DFT results

Task: estimate the rev-vdW-DF2//r²SCAN+rVV10 result for MoCl5 adsorbed on a full inhibitor layer of phenol (bound by phenol → C6H5O* + ½ H2; 5.6 per nm²) on bare (100) face of TiN (1.78 nm² surface unit cell) (remark: not checked against measurements; its electronic state is in doubt; the adsorbed precursor is ionized, so this holds only at about one per cell).
Answer: molecular adsorption energy (negative if bound) -1.05 eV

Task: estimate the rev-vdW-DF2//r²SCAN+rVV10 result for bis(N,N'-diisopropylacetamidinato)manganese adsorbed on a full inhibitor layer of (dimethylamino)trimethylsilane (bound by SiMe3(NMe2) + H* → SiC3H9* + C2H7N; 0.7 per nm²) on methylated amorphous SiO₂ with 2.8 Si-CH₃/nm² and 1.4 OH/nm² (model of SiOCH) (1.45 nm² surface unit cell) (remark: not checked against measurements; one patch of a glass that a learned potential made; the slab may have a lower form).
Answer: molecular adsorption energy (negative if bound) -0.91 eV

Task: estimate the HSE06-D3(BJ)//r²SCAN+rVV10 result for HfCl4 adsorbed on a full inhibitor layer of aniline (bound by aniline + OH* → C6H6N* + H2O; 4.6 per nm²) on hydroxylated monoclinic HfO₂(1̄11) surface with 2.3 terminal and 2.3 bridging OH groups per nm² (1.31 nm² surface unit cell) (remark: not checked against measurements).
Answer: molecular adsorption energy (negative if bound) -0.46 eV

Q: What does r²SCAN+rVV10 give for methoxo(methyl)bis(methylcyclopentadienyl)hafnium adsorbed on amorphous Si₃N₄ with 4.3 × 10¹⁴ F/cm² and 4.3 × 10¹⁴ NH/cm² (1.16 nm² surface unit cell) (remark: not checked against measurements; one patch of a glass that a learned potential made; the slab has a lower form)?
A: The molecular adsorption energy (negative if bound) is -1.03 eV.

Q: What does ωB97M-V//r²SCAN+rVV10 give for tetrakis(dimethylamido)zirconium adsorbed on a full inhibitor layer of acetylacetone (enol) (bound by Hacac + OH* → C5H7O2* + H2O; 3.0 per nm²) on hydroxylated m-ZrO₂(1̄11) slab carrying 4.5 bridging OH per nm² (1.33 nm² surface unit cell) (remark: not checked against measurements)?
A: The molecular adsorption energy (negative if bound) is -0.76 eV.

Task: estimate the optB88-vdW//r²SCAN+rVV10 result for trimethylaluminium adsorbed on Ru(0001) surface covered by disordered RuO₂ with 3.8 OH/nm² (Ru native-oxide model) (1.57 nm² surface unit cell) (remark: not checked against measurements; a lower, reacted state exists; includes a change of the surface's moments; includes a rearrangement of the surface; its electronic state is in doubt; one patch of a glass that a learned potential made).
Answer: molecular adsorption energy (negative if bound) -1.88 eV

Q: What does r²SCAN+rVV10 give for dicarbonyl(cyclopentadienyl)(ethyl)ruthenium adsorbed on w-CoO(0001) with a bridging OH density of 5.7 × 10¹⁴ cm⁻² (Co native oxide model) (1.40 nm² surface unit cell) (remark: not checked against measurements)?
A: The molecular adsorption energy (negative if bound) is -0.87 eV.

Task: estimate the optB88-vdW//r²SCAN+rVV10 result for MoCl5 adsorbed on Si(100)-(2×1), with one NH2 and one H on each dimer, and every NH2 on the same side of the row (1.18 nm² cell) (remark: not checked against measurements; includes a rearrangement of the surface; the adsorbed molecule has a nearly broken bond).
Answer: molecular adsorption energy (negative if bound) -1.89 eV

Task: estimate the rev-vdW-DF2//r²SCAN+rVV10 result for (tert-butylimido)tris(dimethylamido)tantalum adsorbed on a full inhibitor layer of aniline (bound by aniline → C6H6N* + ½ H2; 2.7 per nm²), less one molecule per cell, on bare tungsten(110) (1.48 nm² surface unit cell) (remark: not checked against measurements; its electronic state is in doubt).
Answer: molecular adsorption energy (negative if bound) -1.01 eV

Q: What does HSE06-D3(BJ)//r²SCAN+rVV10 give for MoCl5 adsorbed on a full inhibitor layer of butylphosphonic acid (bound by BuPO3H2 + OH* → PC4H10O3* + H2O; 3.4 per nm²), less one molecule per cell, on a-MoO₃ surface (4.1 OH nm⁻²) representing the native oxide of molybdenum (1.46 nm² surface unit cell) (remark: not checked against measurements; includes a rearrangement of the surface; one patch of a glass that a learned potential made; the reference layer relaxed to a lower form)?
A: The molecular adsorption energy (negative if bound) is -1.18 eV.

Task: estimate the optB88-vdW//r²SCAN+rVV10 result for HfCl4 adsorbed on a full inhibitor layer of (dimethylamino)dimethyl(3,3,3-trifluoropropyl)silane (bound by SiMe2(C2H4CF3)(NMe2) → SiC7H15NF3* + ½ H2; 1.9 per nm²), less one molecule per cell, on bare ruthenium(0001) (1.57 nm² surface unit cell) (remark: not checked against measurements).
Answer: molecular adsorption energy (negative if bound) -2.74 eV

Task: estimate the r²SCAN+rVV10 result for MoO2Cl2 adsorbed on a full inhibitor layer of butanethiol (bound by BuSH → C4H9S* + ½ H2; 5.6 per nm²) on bare copper(110) (1.08 nm² surface unit cell) (remark: not checked against measurements).
Answer: molecular adsorption energy (negative if bound) -0.45 eV